NiV2F12 (space group P-1), sheet, 2 layers by HISS → E_vac − E_CBM 6.77 eV
HgZn2Te3(010) (space group Imm2, no. 44), 13.2 Å thick by HSE06 hybrid DFT → E_vac − E_CBM 3.71 eV
CaZn2P2 (space group P-3m1), (10-11) surface, 12.3 Å film by DFT-LDA → E_vac − E_CBM 4.09 eV
Li2MgZnN2 (space group R3m), (11-20) surface, 3.5 Å film by SCAN+rVV10 → E_vac − E_CBM 2.26 eV
ordered Sb2SSe0.5Te1.5 (space group Cm, no. 8), two-dimensional structure, layer count 2 by r²SCAN+D3(BJ) (remark: doubtful) → E_vac − E_CBM 5.65 eV
BaCaCdAsBi(100) (space group Cmc21, no. 36), 9.1 Å thick by GGA-PBEsol → E_vac − E_CBM 3.16 eV
RbAlO2(110) (space group I-42d, no. 122), 11.9 Å thick by r²SCAN+D3(BJ)-ATM → E_vac − E_CBM 1.31 eV
CdZn4S2Te3 (space group Cm), (010) surface, 4.2 Å film by WC → E_vac − E_CBM 2.90 eV
Ba2Zn2PAsO(010) (space group Cm, no. 8), 8.1 Å thick by HSE06 hybrid DFT → E_vac − E_CBM 2.40 eV
ordered Si0.5Sn0.5(100) (space group Pmna, no. 53), H-passivated thin film, t = 8.3 Å by r2SCAN meta-GGA → E_vac − E_CBM 3.70 eV
K2AgVCl6(10-10) (space group P-3m1, no. 164), 17.8 Å thick by r2SCAN meta-GGA → E_vac − E_CBM 4.49 eV
Cs2IrCl4Br2(100) (space group I4/mmm, no. 139), 11.1 Å thick by HSE06 hybrid DFT (remark: doubtful) → E_vac − E_CBM 6.12 eV
ordered GeSe0.5Te0.5(11-20) (space group R3m, no. 160), 4.1 Å thick by vdW-DF3-opt2 → E_vac − E_CBM 4.24 eV
RbO3(001) (space group P21/c, no. 14), 11.2 Å thick by GGA-PBEsol → E_vac − E_CBM 3.35 eV
KHBr2(11-20) (space group P63/mmc, no. 194), 5.1 Å thick by HSEsol → E_vac − E_CBM 1.80 eV
Mo5Se8Te2, neutral Se vacancy (site 7 of 8) in a sheet, 30-atom cell by DFT-LDA (remark: doubtful) → E_vac − E_CBM 4.52 eV
ordered InAs0.8Sb0.2(100) (space group Imm2, no. 44), 8.7 Å thick by r2SCAN meta-GGA → E_vac − E_CBM 3.93 eV
YAgSe2(11-20) (space group P-3m1, no. 164), 12.1 Å thick by DFT-LDA → E_vac − E_CBM 4.14 eV
LiMgCl2Br (space group P21/m), (010) surface, 11.3 Å film by sX-LDA → E_vac − E_CBM 2.62 eV
ordered Cd0.5Hg0.5S0.5Se0.5(11-20) (space group P3m1, no. 156), 8.5 Å thick by DFT-LDA → E_vac − E_CBM 4.43 eV
ZnTiN2(010) (space group Pna21, no. 33), 13.0 Å thick by r²SCAN+rVV10 → E_vac − E_CBM 2.55 eV
MgCN2(11-20) (space group R-3m, no. 166), 8.2 Å thick by BLYP → E_vac − E_CBM 1.70 eV
Li2HfCl6, chlorine-site bromine in a sheet, sublattice concentration 1/24 by HSE12s → E_vac − E_CBM 3.45 eV
Li2CaI4(110) (space group C2/m, no. 12), 13.0 Å thick by GGA-PBEsol → E_vac − E_CBM 2.74 eV
CdO(0001) (space group P63/m, no. 176), 7.4 Å thick by GGA-PBEsol → E_vac − E_CBM 4.86 eV
AmI2(001) (space group P21/c, no. 14), 11.4 Å thick by r2SCAN meta-GGA → E_vac − E_CBM 2.53 eV
CdClI (space group P21/m, no. 11), two-dimensional structure, layer count 2 by HISS → E_vac − E_CBM 3.26 eV
BaCrO4 (space group Pnma), (100) surface, 13.5 Å film by HSEsol → E_vac − E_CBM 2.67 eV
PbSn5Te6(010) (space group C2/m, no. 12), 20.1 Å thick by DFT-LDA → E_vac − E_CBM 4.58 eV
MnC2O6 (space group R-3, no. 148), two-dimensional structure, thickness 1 layer by r²SCAN+rVV10 → E_vac − E_CBM 5.72 eV
NaO(010) (space group Immm, no. 71), 4.8 Å thick by r²SCAN+rVV10 → E_vac − E_CBM 1.77 eV
In2PBi(110) (space group I-42d, no. 122), 6.7 Å thick by GGA-PBEsol → E_vac − E_CBM 4.48 eV